antipolar Pbca phase of Hf₀.₅Zr₀.₅O₂ with 6.25% Si substitution on the cation sublattice, in-plane cell vectors of the polar phase's (001) plane scaled by +3% biaxial strain, own orientation of lowest energy, one special quasi-random Hf₁₅Zr₁₅Si₂O₆₄ cell by r2SCAN+rVV10 -> volume per cation site 34.38 Å³, mean in-plane stress (positive if tensile) 10.8 GPa
B3-type AlN with Cr at 25% cation-site occupancy, zero stress, one Al₃₆Cr₁₂N₄₈ special quasirandom structure (SQS) by r2SCAN+rVV10 (remark: an electronic state is unsure) -> volume per cation site 21.24 Å³, net spin moment of the cell (from a start with parallel spins) 36 μB
zinc and titanium co-doped AlN, rocksalt phase, at 16.7% and 16.7% of the cation sites, respectively, zero stress, one Al₃₂Zn₈Ti₈N₄₈ special quasirandom structure (SQS) by r2SCAN+rVV10 -> volume per cation site 17.52 Å³
B3-type ZnO with Be at 25% cation-site occupancy, zero stress, one Zn₃₆Be₁₂O₄₈ special quasirandom structure (SQS) by r2SCAN+rVV10 -> volume per cation site 20.49 Å³
polar orthorhombic (Pca21) HfO2 with Sn on 6.25% of the cation sites, stress-free, one quasi-random Hf30Sn2O64 cell by r2SCAN+rVV10 -> volume per cation site 33.12 Å³, mean polar displacement of the anions from their fluorite sites 0.281 Å
Pca2₁ HfO₂ with 6.25% Mg on cation sites, compensated by vacancies on 3.12% of O sites, film orientation (001), +2% biaxial strain, Hf₃₀Mg₂O₆₂ simulation cell, one quasi-random structure by r2SCAN+rVV10 -> volume per cation site 34.02 Å³, mean polar displacement of the anions from their fluorite sites 0.234 Å, mean in-plane stress (positive if tensile) 8.3 GPa
polar orthorhombic HfO₂ (space group 29) with a cation-site Ce fraction of 6.25%, (111) film biaxially strained by -2%, one Hf₃₀Ce₂O₆₄ SQS, P reversal in 32 f.u., lowest path found, path unconstrained by r2SCAN+rVV10 -> volume per cation site (at the transition state) 33.04 Å³, calculated band gap (at the transition state) 2.5 eV
polar orthorhombic (space group No. 29) ZrO₂ with Sn on 3.12% of cation sites and uncompensated V_O on 3.12% of the O sublattice, zero stress, one Zr₃₁SnO₆₂ special quasirandom structure (SQS) by r2SCAN+rVV10 -> volume per cation site 33.97 Å³, mean polar displacement of the anions from their fluorite sites 0.279 Å
polar orthorhombic (Pca21) Hf0.5Zr0.5O2 with Mn on 3.12% of the cation sites and compensating vacancies on 1.56% of the O sites, stress-free, one quasi-random Zr16Hf15MnO63 cell, uniform polarization reversal through the tetragonal structure by r2SCAN+rVV10 -> volume per cation site (at the transition state) 33.54 Å³, calculated band gap (at the transition state) 2.4 eV
B3-type GaN with B at 8.33% cation-site occupancy, zero stress, one Ga₄₄B₄N₄₈ special quasirandom structure (SQS) by r2SCAN+rVV10 -> volume per cation site 21.54 Å³
Pca2₁ Hf₀.₅Zr₀.₅O₂ with 6.25% Y on cation sites, compensated by vacancies on 1.56% of O sites, (001) film biaxially strained by -1%, one Hf₁₅Zr₁₅Y₂O₆₃ SQS, P reversal in 32 f.u., lowest path found, path unconstrained by r2SCAN+rVV10 -> volume per cation site (at the transition state) 33.52 Å³, calculated band gap (at the transition state) 4.1 eV
layered hexagonal (held flat) AlN with Mg on 25% of the cation sites and Ta on 12.5% of the cation sites, clamped to the wurtzite phase's (0001) plane at -1% biaxial strain, one quasi-random Al30Mg12Ta6N48 cell by r2SCAN+rVV10 -> volume per cation site 19.85 Å³, c/a ratio 1.419, mean in-plane stress (positive if tensile) -33.4 GPa
AlN with 18.8% cation-site Ge doping compensated by 6.25% cation-site vacancies in the layered-hexagonal (h-BN-type) phase, layers held planar, zero stress, one Al₃₆Ge₉N₄₈ special quasirandom structure (SQS) by r2SCAN+rVV10 -> volume per cation site 19.69 Å³, c/a ratio 1.290
polar orthorhombic (Pca21) Hf0.5Zr0.5O2 with Zn on 3.12% of the cation sites and compensating vacancies on 1.56% of the O sites, (001) film at -2% biaxial strain, one quasi-random Zr16Hf15ZnO63 cell by r2SCAN+rVV10 -> volume per cation site 32.62 Å³, mean polar displacement of the anions from their fluorite sites 0.289 Å, mean in-plane stress (positive if tensile) -9.6 GPa
GaN, layered hexagonal, buckling suppressed by constraint, cation-site dopants Mg (25%) and Nb (12.5%), zero stress, one Ga₃₀Mg₁₂Nb₆N₄₈ special quasirandom structure (SQS) by r2SCAN+rVV10 -> volume per cation site 22.83 Å³, c/a ratio 1.323
P42/nmc tetragonal HfO₂, Al on 6.25% of cation sites, compensating O vacancies on 1.56% of O sites, in-plane cell vectors of the polar phase's (001) plane scaled by +1% biaxial strain, own orientation of lowest energy, one special quasi-random Hf₃₀Al₂O₆₃ cell by r2SCAN+rVV10 (remark: the tetragonal cell is distorted, and is tetragonal only on average) -> volume per cation site 33.44 Å³, mean in-plane stress (positive if tensile) 3.7 GPa
B3-type AlN with Yb at 16.7% cation-site occupancy, zero stress, one Al₄₀Yb₈N₄₈ special quasirandom structure (SQS) by r2SCAN+rVV10 -> volume per cation site 22.66 Å³
polar o-phase of HfO₂ (Pca2₁), biaxial strain 0% in the (111) film plane, domain-wall-free switching along the path that swaps polar and spacer layers by r2SCAN+rVV10 (remark: another path to the same state is lower) -> volume per cation site (at the transition state) 34.81 Å³, calculated band gap (at the transition state) 5.4 eV
antipolar orthorhombic (Pbca) ZrO2 with La on 6.25% of the cation sites, Y on 6.25% of the cation sites and compensating vacancies on 3.12% of the O sites, stress-free, one quasi-random Zr28La2Y2O62 cell by r2SCAN+rVV10 -> volume per cation site 34.81 Å³
polar orthorhombic (Pca21) ZrO2 with Mg on 3.12% of the cation sites and compensating vacancies on 1.56% of the O sites, (111) film at -1% biaxial strain, one quasi-random Zr31MgO63 cell, uniform polarization reversal with oxygen crossing the cation planes, through Pbcm by r2SCAN+rVV10 -> volume per cation site (at the transition state) 33.01 Å³, calculated band gap (at the transition state) 3.8 eV
rock salt GaN with Mg on 8.33% of the cation sites and Nb on 4.17% of the cation sites, stress-free, one quasi-random Ga42Mg4Nb2N48 cell by r2SCAN+rVV10 -> volume per cation site 18.99 Å³
B1-phase Al₀.₆₇Sc₀.₃₃N with Hf occupying 12.5% of the cation sites and 4.17% of the cation sites vacant for charge compensation, zero stress, one Al₂₄Sc₁₆Hf₆N₄₈ special quasirandom structure (SQS) by r2SCAN+rVV10 -> volume per cation site 19.80 Å³
antipolar orthorhombic Pbca HfO₂ with a magnesium cation fraction of 3.12% and a compensating oxygen-vacancy concentration of 1.56% of O sites, in-plane cell vectors of the polar phase's (001) plane scaled by -3% biaxial strain, own orientation of lowest energy, one special quasi-random Hf₃₁MgO₆₃ cell by r2SCAN+rVV10 -> volume per cation site 32.41 Å³, mean in-plane stress (positive if tensile) -4.5 GPa
polar orthorhombic Hf₀.₅Zr₀.₅O₂ (space group 29) with a cation-site Ce fraction of 6.25%, in-plane cell vectors of the polar phase's (111) plane scaled by -3% biaxial strain, own orientation of lowest energy, one special quasi-random Hf₁₅Zr₁₅Ce₂O₆₄ cell by r2SCAN+rVV10 -> volume per cation site 32.89 Å³, mean in-plane stress (positive if tensile) -12.8 GPa
polar o-HfO₂ co-doped on the cation sublattice with Lu (6.25%) and Nb (6.25%), at zero stress, one Hf₂₈Lu₂Nb₂O₆₄ SQS realization, spatially uniform switching, roles of polar and spacer layers exchanged by r2SCAN+rVV10 (remark: another path to the same state is lower) -> volume per cation site (at the transition state) 35.32 Å³, calculated band gap (at the transition state) 3.9 eV
wurtzite-structure AlN containing 16.7 at.% zinc and 16.7 at.% hafnium relative to total cations, zero stress, one Al₃₂Zn₈Hf₈N₄₈ SQS supercell, coherent switching path through the planar layered-hexagonal structure by r2SCAN+rVV10 -> volume per cation site (at the transition state) 21.55 Å³, c/a ratio (at the transition state) 1.287, calculated band gap (at the transition state) 1.1 eV
polar orthorhombic (Pca21) HfO2 with Al on 12.5% of the cation sites and Ta on 12.5% of the cation sites, stress-free, one quasi-random Hf24Al4Ta4O64 cell by r2SCAN+rVV10 -> volume per cation site 32.62 Å³, mean polar displacement of the anions from their fluorite sites 0.213 Å
Pca2₁ ZrO₂ with 3.12% Sr on cation sites, compensated by vacancies on 1.56% of O sites, (001) film biaxially strained by +1%, one Zr₃₁SrO₆₃ SQS, P reversal in 32 f.u., lowest path found, path unconstrained by r2SCAN+rVV10 -> volume per cation site (at the transition state) 34.88 Å³, calculated band gap (at the transition state) 4.0 eV
layer-ordered wurtzite ZnO with Mg on 50% of cation sites, filling one basal plane after the next adjacent one, Zn₂₄Mg₂₄O₄₈ cell relaxed to zero stress, P reversal in 48 f.u., lowest-energy path obtained with no constraints imposed by r2SCAN+rVV10 -> volume per cation site (at the transition state) 22.71 Å³, c/a ratio (at the transition state) 1.366, calculated band gap (at the transition state) 2.3 eV
zincblende Al₀.₆₇Sc₀.₃₃N with 4.17% of the cations replaced by Be and 4.17% of the anions by O, zero stress, one Al₃₀Sc₁₆Be₂N₄₆O₂ special quasirandom structure (SQS) by r2SCAN+rVV10 -> volume per cation site 23.07 Å³
w-AlN:(Be,O) with Be substituting 8.33% of cations and O substituting 8.33% of anions, zero stress, one Al₄₄Be₄N₄₄O₄ special quasirandom structure (SQS) by r2SCAN+rVV10 -> volume per cation site 20.38 Å³, c/a ratio 1.595, mean internal parameter u 0.3795
Al₀.₇₅Sc₀.₂₅N:Be,O (layered hexagonal, planarity enforced, Be = 4.17% of cations, O = 4.17% of anions), zero stress, one Al₃₄Sc₁₂Be₂N₄₆O₂ special quasirandom structure (SQS) by r2SCAN+rVV10 -> volume per cation site 21.06 Å³, c/a ratio 1.258